First-principles data

Formula	Space group	Case	Functional	Remark	Formation energy [eV]
hexagonal Cr1 Ga1 Mg14	No. 187	neutral Ga_i defect, 32-atom supercell, elemental reference states	HSE	doubtful: it includes the strain energy of another functional's geometry	1.61
tetragonal Cu4 La3 O2 P4	No. 139	neutral Va_P defect (5-fold site), 26-atom supercell, elemental reference states	N12	doubtful: it includes the strain energy of another functional's geometry	1.75
Ba3In3Ga2	P63/mmc	neutral In vacancy, 32-atom cell, from the pure elements	r²SCAN	-	1.66
monoclinic Al1 As2 Ga3 Sb2	No. 5	neutral Al_Sb defect, 48-atom supercell, elemental reference states	HSE	doubtful	2.27
CaC4O4	I41/amd	neutral C vacancy (3-fold site), 36-atom cell, from the pure elements	MACE-MPA-0 (machine-learned potential)	doubtful	0.95
tetragonal Ir4 Sc1 Y3	No. 123	neutral Va_Sc defect, 32-atom supercell, elemental reference states	HSE	doubtful: it includes the strain energy of another functional's geometry	5.31
tetragonal Au1 Ni2 Zn1	No. 123	neutral Zn_Au defect, 32-atom supercell, elemental reference states	r²SCAN	-	-0.42
monoclinic Br4 Hg1 Ti2	No. 12	neutral Va_Br defect (site 2 of 2), 28-atom supercell, elemental reference states	AM05	doubtful: it includes the strain energy of another functional's geometry	3.72